DFT results

1. Sn4Ge7Si (P3m1), -3% biaxial strain in the (0001) plane, other dimensions held: DFT-r2SCAN ⟨d_NN⟩ 2.505 Å, shortest bond length from Sn to its first coordination sphere 2.549 Å, d_max from Sn to its first coordination shell 2.707 Å
2. AlN (P42/mnm), +3% uniaxial strain along [110], other dimensions held: DFT-r2SCAN ⟨d_NN⟩ 1.878 Å, shortest bond length from N to its first coordination sphere 1.870 Å, d_max from N to its first coordination shell 1.932 Å
3. YAgSn2S4 (P2/m), +2% uniaxial strain along [001], other dimensions held: DFT-r2SCAN ⟨d_NN⟩ 2.822 Å, shortest bond length from Y to its first coordination sphere 2.782 Å, d_max from Y to its first coordination shell 2.784 Å
4. orthorhombic RuB2, +0.75% shear strain between [001] and [100]: DFT-r2SCAN ⟨d_NN⟩ 1.931 Å, shortest bond length from B to its first coordination sphere 1.819 Å, d_max from B to its first coordination shell 1.885 Å
5. CaAu2Se2 (P-3m1), on the lattice of CaAg2Se2: DFT-r2SCAN ⟨d_NN⟩ 2.753 Å, ⟨d⟩ from the Au site to its 7 NNs 2.824 Å
6. Ba2ZrTaO6 (Fm-3m), on the lattice of Ba2TiTaO6: DFT-r2SCAN ⟨d_NN⟩ 2.170 Å, ⟨d⟩ from the Zr site to its 6 NNs 2.069 Å
7. CaLaMg4 (Imm2), on the lattice of CaLaIn4: DFT-r2SCAN ⟨d_NN⟩ 3.060 Å, Mg-site bond distance averaged over the first neighbor shell 3.169 Å
8. ordered Sc0.5Al0.5N (Cm), on the lattice of ScGaN2: DFT-HSE06 ⟨d_NN⟩ 1.963 Å, ⟨d⟩ from the Al site to its 4 NNs 1.962 Å
9. Au3Cu5 (Cmmm), +2.4% biaxial strain in the (001) plane, other dimensions held: DFT-r2SCAN ⟨d_NN⟩ 2.681 Å, shortest bond length from Cu to its first coordination sphere 2.662 Å, d_max from Cu to its first coordination shell 2.843 Å
10. Sc2TiSiC (P4/mmm), on the lattice of Sc2TiGaC: DFT-r2SCAN ⟨d_NN⟩ 2.339 Å, ⟨d⟩ from the Si site to its 12 NNs 3.081 Å
11. RuPb2 (I4/mcm), on the lattice of RuSn2: DFT-r2SCAN ⟨d_NN⟩ 2.787 Å, ⟨d⟩ from the Pb site to its 15 NNs 3.228 Å
12. V4In3 (P6/mmm): DFT-PBEsol (remark: not the ground state; doubtful: the pseudopotential, basis or grid may have caused an error) ⟨d_NN⟩ 2.482 Å
13. BiRhI6 (C2), -2.25% uniaxial strain along [100], other dimensions held: r2SCAN+D3(BJ) ⟨d_NN⟩ 2.740 Å, shortest bond length from I to its first coordination sphere 2.688 Å, d_max from I to its first coordination shell 3.043 Å
14. CdSnTe2 (R-3m), on the lattice of PbSnTe2: DFT-r2SCAN ⟨d_NN⟩ 3.215 Å, ⟨d⟩ from the Cd site to its 6 NNs 3.179 Å
15. CdHe2HfF6 (Fm-3m), on the lattice of CdHe2TiF6: DFT-r2SCAN ⟨d_NN⟩ 2.165 Å, ⟨d⟩ from the Hf site to its 6 NNs 1.962 Å
16. TiS2 (R-3m), on the lattice of HfS2: r2SCAN+D3(BJ) ⟨d_NN⟩ 2.476 Å, ⟨d⟩ from the Ti site to its 6 NNs 2.476 Å
17. BaLaS2F (P4/nmm), +1% biaxial strain in the (100) plane, other dimensions held: DFT-HSE06 ⟨d_NN⟩ 2.701 Å, shortest bond length from La to its first coordination sphere 2.601 Å, d_max from La to its first coordination shell 2.601 Å
18. TiRuNiAl (F-43m), on the lattice of TiRuRhAl: DFT-r2SCAN ⟨d_NN⟩ 2.620 Å, ⟨d⟩ from the Ni site to its 8 NNs 2.620 Å
19. ordered HgS0.5Se0.5 (R3m), on the lattice of Cd2SSe: DFT-r2SCAN ⟨d_NN⟩ 2.571 Å, ⟨d⟩ from the Hg site to its 4 NNs 2.602 Å
20. YCu4Ga2 (I4/mmm), on the lattice of YCu4Al2: DFT-r2SCAN ⟨d_NN⟩ 2.503 Å, ⟨d⟩ from the Ga site to its 10 NNs 2.623 Å
21. WNiB (Cmcm), on the lattice of TaNiB: DFT-r2SCAN ⟨d_NN⟩ 2.125 Å, ⟨d⟩ from the W site to its 11 NNs 2.503 Å
22. SiC (P3m1), +3% uniaxial strain along [11-20], other dimensions held: DFT-HSE06 ⟨d_NN⟩ 1.890 Å, shortest bond length from C to its first coordination sphere 1.889 Å, d_max from C to its first coordination shell 1.914 Å
23. monoclinic Cu2SiS3, +3.6% shear strain between [010] and [100]: DFT-HSE06 ⟨d_NN⟩ 2.178 Å, shortest bond length from S to its first coordination sphere 2.087 Å, d_max from S to its first coordination shell 2.401 Å
24. In2Ga2P3As (Cmm2), on the lattice of In2Ga2P3Sb: DFT-r2SCAN ⟨d_NN⟩ 2.492 Å, ⟨d⟩ from the As site to its 4 NNs 2.574 Å
25. SnPbGe2 (Pmc21), +1.6% biaxial strain in the (001) plane, other dimensions held: DFT-r2SCAN ⟨d_NN⟩ 2.706 Å, shortest bond length from Sn to its first coordination sphere 2.683 Å, d_max from Sn to its first coordination shell 2.699 Å
26. Ba2Bi2O5 (Ima2), on the lattice of Ba2In2O5: DFT-PBEsol ⟨d_NN⟩ 2.245 Å, Bi-site bond distance averaged over the first neighbor shell 2.217 Å
27. Mo4Cu (I4/m), on the lattice of Mo4Ag: DFT-r2SCAN ⟨d_NN⟩ 2.697 Å, ⟨d⟩ from the Cu site to its 14 NNs 2.936 Å
28. LuZr3In2 (P-3m1), on the lattice of HfZr3In2: DFT-PBEsol ⟨d_NN⟩ 2.919 Å, ⟨d⟩ from the Lu site to its 14 NNs 3.219 Å
29. La2N (P4/mmm), on the lattice of La2O: DFT-PBEsol ⟨d_NN⟩ 2.539 Å, ⟨d⟩ from the N site to its 6 NNs 2.547 Å
30. BaCoPtP2 (I-4m2), on the lattice of BaCoNiP2: DFT-r2SCAN ⟨d_NN⟩ 2.490 Å, ⟨d⟩ from the Pt site to its 4 NNs 2.299 Å
31. LaTe2 (Pmmn), on the lattice of LaSe2: DFT-r2SCAN ⟨d_NN⟩ 3.082 Å, Te-site bond distance averaged over the first neighbor shell 3.087 Å
32. Ba2CaSe3 (P-3m1), on the lattice of Ba2CaS3: DFT-r2SCAN ⟨d_NN⟩ 3.060 Å, ⟨d⟩ from the Se site to its 6 NNs 3.097 Å